{"formula": "gold arsenide (Au2As3)", "sg": "C2/m", "case": "(1 1 1) surface, slab: large", "xc": "BEEF-vdW, on RPBE's structures", "E_ads of COOH (BEEF-vdW) [eV]": -0.55, "E_ads of HCOO (BEEF-vdW) [eV]": -0.64, "BEEF-vdW adsorption energy difference (COOH minus HCOO) [eV]": 0.09}
{"formula": "tin tantalum sulfide (SnTaS3)", "sg": "P-1", "xc": "r2SCAN+rVV10", "remark": "the magnetic order is undecided", "total magnetic moment per atom [μB/atom]": 0.03}
{"formula": "niobium sulfide (Nb3S2)", "sg": "I4/mmm", "xc": "r2SCAN+D4", "atomic volume [Å³ per atom]": 17.6}
{"formula": "copper tantalum telluride (Cu3TaTe4)", "sg": "P-43m", "case": "neutral Te vacancy", "xc": "r2SCAN+rVV10", "change in total supercell magnetisation on introducing a vacancy [Bohr magnetons]": 0.00}
{"formula": "Al11 Ga4 Li5 N10 O10", "sg": "Pmc2_1", "xc": "a calculation of effective masses (r2SCAN on HSE06's structure, without spin-orbit coupling)", "conduction-band density of states effective mass [m0]": 0.36, "hole DOS mass [m0]": 0.80, "mean hole effective mass mh* [m0]": 1.06, "smallest vertical gap to the next band up among states near the conduction band edge [eV]": 0.36, "m*e along the lightest axis [m0]": 0.27, "interband spacing to the next-higher band at the electron band edge [eV]": 0.41}
{"formula": "MgB4", "sg": "Pnma", "xc": "r²SCAN", "shear modulus μ [GPa]": 120, "elastic modulus [GPa]": 289}
{"formula": "CoNiSi", "sg": "Pnma", "case": "(210) surface", "xc": "RPBE", "ΔE_ads of undissociated CO at the RPBE level [eV]": -1.89}
{"formula": "Ni-Sn compound Ni3Sn", "sg": "P6_3/mmc", "case": "(10-10) surface, ISPIN = 1", "xc": "r²SCAN", "work function [eV]": 4.50}
{"formula": "C2 Cl1 Sc3 (0001)", "sg": "P-3m1", "xc": "r2SCAN+rVV10", "valence band maximum below the vacuum level [eV]": 4.56}
{"formula": "Ag2HfI2Cl4", "sg": "P-1", "xc": "r2SCAN+rVV10", "formation energy from the elements [eV/atom]": -1.23}
{"formula": "B6AsP5", "sg": "C2", "xc": "r²SCAN", "shear modulus μ [GPa]": 167, "elastic modulus [GPa]": 374}
{"formula": "Ni-Pt compound Ni2Pt", "sg": "P2/m", "xc": "r²SCAN", "total magnetic moment per atom [μB/atom]": 0.69}
{"formula": "CuNbO3", "sg": "C2/c", "xc": "r²SCAN", "calculated electronic band gap [eV]": 1.27, "expt.": "CuNbO3 (C2/m): band gap 2.0 eV (approximate value)"}
{"formula": "sodium calcium chromium oxide (Na4CaCr3O12)", "sg": "Ia-3", "xc": "r²SCAN", "total magnetic moment per atom [μB/atom]": 0.00}
{"formula": "calcium tin telluride (CaSn2Te3)", "sg": "Immm", "xc": "r²SCAN", "total magnetic moment per atom [μB/atom]": 0.00}
{"formula": "Ba2 H2 Mg1 Se2", "sg": "I4/mmm", "xc": "HSE", "calculated Eg^dir [eV]": 3.22, "calculated energy gap including spin-orbit interaction [eV]": 2.98, "ρ [g/cm3]": 4.62, "E_hull (compound itself excluded from the hull) [meV atom⁻¹]": 58}
{"formula": "ZnTa2F12", "sg": "R-3", "xc": "r2SCAN+D4", "total magnetic moment per atom [μB/atom]": 0.00}
{"formula": "In2SbSeS", "sg": "P-3m1", "xc": "r2SCAN+rVV10", "ρ [g/cm3]": 5.19, "E_hull (compound itself excluded from the hull) [meV atom⁻¹]": 40, "atomization energy per atom [eV/atom]": 3.29}
{"formula": "CrB-type YSi", "sg": "Cmcm", "xc": "r²SCAN", "ρ [g/cm3]": 4.47, "E_hull (compound itself excluded from the hull) [meV atom⁻¹]": -77, "atomization energy per atom [eV/atom]": 5.29, "total DOS at the Fermi energy [per eV per atom]": 0.48, "expt.": "density 4.5 g/cm³ (Bf)"}
{"formula": "titanium tantalum oxide (Ti2TaO6)", "sg": "C2/m", "case": "(1 3 0) surface", "xc": "r2SCAN+U", "surface energy γ [J/m²]": 1.16}
{"formula": "praseodymium gallium oxide (PrGaO3)", "sg": "R-3c", "xc": "HSE", "ρ [g/cm3]": 7.41, "E_hull (compound itself excluded from the hull) [meV atom⁻¹]": 24, "expt.": "PrGaO3 (perovskite, Pnma): density 7.399 g/cm³ (from unit-cell volume)"}
{"formula": "BiZn3O3F5", "sg": "P21/m", "xc": "r²SCAN", "electronic dielectric permittivity εel (r2SCAN meta-GGA)": 3.89}
{"formula": "TaIrGe", "sg": "F-43m", "case": "(100) surface", "xc": "r²SCAN", "remark": "may be polar", "surface energy γ [J/m²]": 2.83}
{"formula": "tungsten technetium carbide (WTc3C2)", "sg": "P6_3/mmc", "xc": "r²SCAN", "bulk modulus B0 [GPa]": 359}